First-principles data

RbNaHI (P4mm), +1% uniaxial strain along [001] | GW (G₀W₀@LDA) | calculated smallest direct gap 5.641 eV
NiCO3 (R-3c) | DFT-LDA (remark: doubtful) | hole mass (harmonic mean over directions) 3.069 m_e